When MnPt2Al intermetallic [No. 65] is calculated with rVV10 (remark: not the ground state; doubtful), the magnetocrystalline anisotropy per atom (positive favours an easy axis over an easy plane) is -0.170 meV per atom and the Ku is -1.805 MJ/m³.